Formula; Case; Method; Closest Te-H distance [angstrom]; Closest Te-C distance [angstrom]
gaseous TeH(tBu)⁻; doublet, in loosely held pieces, anion of: (tert-butyl)hydridotellurium; ωB97X-D3(BJ); 1.663; 4.253